First-principles data

Compound, Space group, Case, Method, Remark, Result
YGe2, P21/m, -, rev-vdW-DF2, doubtful, DOS near E_F (about ±0.4 eV) 0.439 states/eV per atom
VSe2, Pnma, on the lattice of HfSe2, HSE06 hybrid DFT, -, DOS near E_F (about ±0.4 eV) 0.336 states/eV per atom; spin polarization near E_F 6.03 %; highest spin moment of any atom 2.244 μB